crystal & space group & system & functional & remark & result \\
\hline
4H-SiC & - & substitutional calcium impurity at the silicon site (Ca_{Si}), 4H polytype, quasi-cubic (k) Si site, charge +1, 3 unpaired electrons, no free-carrier scattering, 1e20 defects/cm³, averaged over directions & PBEsol (partly with r2SCAN force constants) + T-matrix and Boltzmann transport & the same calculation in r2SCAN missed its lab check on dopants that give free carriers; leaves out scattering by the defect's spin or reorientation; from a small supercell, whose images affect the defect strongly & lattice thermal conductivity at 300 K (with only the defect's mass change) 369 W/(m K) \\
MgO & Fm-3m & C on O's site, neutral, 2 unpaired electrons & PBEsol (partly with r2SCAN force constants) + T-matrix and Boltzmann transport & the same calculation in r2SCAN missed its lab check; leaves out scattering by the defect's spin or reorientation; the change in the bonds probably reaches beyond the atoms calculated & lattice thermal conductivity at 300 K (1e17 defects/cm³) 54.2 W/(m K); lattice thermal conductivity at 300 K (1e18 defects/cm³) 54.1 W/(m K); lattice thermal conductivity at 300 K (1e19 defects/cm³) 52.8 W/(m K); lattice thermal conductivity at 300 K (1e20 defects/cm³) 44.2 W/(m K); lattice thermal conductivity at 300 K (1e21 defects/cm³) 23.3 W/(m K) \\
beta-Ga2O3 & C2/m & Sn on Ga's site, octahedral Ga site, charge +1, no free-carrier scattering, averaged over directions & r2SCAN + T-matrix and Boltzmann transport & this method missed its lab check on dopants that give free carriers; the defect's scattering is probably a little low & lattice thermal conductivity at 300 K (1e17 defects/cm³) 18.7 W/(m K); lattice thermal conductivity at 300 K (1e18 defects/cm³) 18.7 W/(m K); lattice thermal conductivity at 300 K (1e19 defects/cm³) 18.6 W/(m K); lattice thermal conductivity at 300 K (1e20 defects/cm³) 17.6 W/(m K); lattice thermal conductivity at 300 K (1e21 defects/cm³) 12.8 W/(m K) \\
AlN & - & substitutional boron impurity at the aluminum site (B_{Al}), neutral, 1e20 defects/cm³, averaged over directions & r2SCAN + T-matrix and Boltzmann transport & this method missed its lab check & lattice thermal conductivity at 300 K (free paths limited by boundaries to 20 nm) 31.6 W/(m K); lattice thermal conductivity at 300 K (free paths limited by boundaries to 100 nm) 77.4 W/(m K); lattice thermal conductivity at 300 K (free paths limited by boundaries to 1000 nm) 162 W/(m K) \\
ZnInGaO₄ & R3m & substitutional yttrium impurity at the zinc site (Y_{Zn}), ordered model, charge +1, no free-carrier scattering, 1e20 defects/cm³, averaged over directions & PBEsol (partly with r2SCAN force constants) + T-matrix and Boltzmann transport & the same calculation in r2SCAN missed its lab check on dopants that give free carriers; the real, disordered material conducts heat much less well & lattice thermal conductivity at 300 K (with only the defect's mass change) 22.6 W/(m K) \\
diamond (C) & - & boron interstitial (Bᵢ), neutral, 1 unpaired electron, 1e20 defects/cm³ & HSE06 (partly with r2SCAN force constants) + T-matrix and Boltzmann transport & the same calculation in r2SCAN missed its lab check; leaves out scattering by the defect's spin or reorientation; from a small supercell, whose images affect the defect strongly & lattice thermal conductivity at 300 K (free paths limited by boundaries to 20 nm) 61.9 W/(m K); lattice thermal conductivity at 300 K (free paths limited by boundaries to 100 nm) 160 W/(m K); lattice thermal conductivity at 300 K (free paths limited by boundaries to 1000 nm) 314 W/(m K) \\